Crystal  Space group  System  Theory  Remark  Result
CuAu-I ordered InGaAs2  -  tin-vacancy pair (Sn_In–Va_In), In and Ga in alternate (001) planes (the real alloy is mostly random), charge -2, atom: Sn with 4 As at 2.61 to 2.65 Å, part of the defect  r2SCAN  -  ground-state partial charge on tin from Bader analysis 0.77 e
ruthenium monosilicide  Pm-3m  vacancy-mediated tin diffusion, substitutional on the Si site, paired with V_Si  r2SCAN  -  q_Bader(Sn) at the transition state 0.85 e; local magnetic moment on Sn in the transition state 0 μ_B; transition-state relaxation volume 9.3 Å3; minimum Sn-Ru distance at the transition state 2.39 Å
bare Si0.5Ge0.5(100), with buckled dimers (p(2×2))  -  Sn atom (in C6H18N3Sn; bonded to 3 N, and to Ge of the surface) of reacted Sn(NMe2)4 (split into C6H18N3Sn (on Ge and Si) and C2H6N (on Si)), coverage 0.82 per nm²  r2SCAN on r2SCAN+rVV10 geometries  one random arrangement of the alloy; other products may be lower  initial-state Bader charge of Sn (no core hole) 1.47 e; atoms-in-molecules (AIM) charge on Sn with the core vacancy present and its charge counted 1.57 e; adsorbate Bader electron gain in the core-hole state (overstates charge transfer) 0.49
niobium trialuminide  I4/mmm  tin on the aluminum site (Sn_Al), most stable of the symmetry-inequivalent sites  r2SCAN  -  partial charge on tin from Bader analysis -1.18 e; Sn site moment, m(Sn) 0 μ_B; relaxation volume 6.3 Å3; d_min(Sn-Al) 2.79 Å; d_min(Sn-Nb) 2.89 Å
m-hafnium oxide  -  niobium-tin pair (Nb_Hf–Sn_Hf), charge +1, atom: Sn with 7 O at 2.02 to 2.52 Å, part of the defect  r2SCAN  -  ground-state partial charge on tin from Bader analysis 2.56 e
zirconium carbide  Fm-3m  vacancy-mediated tin diffusion, substitutional on the C site, paired with V_C  r2SCAN  -  q_Bader(Sn) at the transition state -0.48 e; local magnetic moment on Sn in the transition state 0 μ_B; transition-state relaxation volume 27.3 Å3; minimum Sn-C distance at the transition state 2.16 Å; minimum Sn-Zr distance at the transition state 2.61 Å
hafnium nitride  Fm-3m  added Sn atom, having replaced one N by kick-out, that N pushed off its site  r2SCAN  -  partial charge on tin from Bader analysis -0.72 e; Sn site moment, m(Sn) 0 μ_B; relaxation volume 33.0 Å3; d_min(Sn-N) 2.03 Å; d_min(Sn-Hf) 2.49 Å
Fe  Im-3m  cleavage through a sheet of Sn on Fe sites in the (100) plane, 3.22 Sn per nm² or 1 per 4 primitive cells of the plane, neutral cell, cut between atomic planes 1.39 Å apart, with Sn on the relaxed surface after cleaving  PBEsol  -  partial charge on tin from Bader analysis 0.04 e; d_min(Sn-Fe) 2.71 Å; vertical position of Sn with respect to the outermost host atom (positive outward) 0.51 Å; Sn site moment, m(Sn) 0.09 μ_B
Sn atom occupying an Ta site in amorphous Ta4N  -  unweighted average over sites  r2SCAN  a learned potential made the glass  Bader partial charge of tin -0.53 e; volume assigned to tin by Bader partitioning of the charge density 21.2 Å3; m_Sn 0 μ_B; distance from Sn to its nearest neighbor 2.61 Å
tin interstitial in amorphous Si4O5N2  -  q = 0 e, averaged over the simulation cells  r2SCAN  a learned potential made the glass  Bader charge of tin (Sn) at the saddle point of the diffusion hop 1.17 e; transition-state total magnetic moment for migration 0.0 μ_B; nearest-neighbor distance of Sn at the transition state of migration 2.12 Å; saddle-point strain energy of the amorphous network during migration 4.80 eV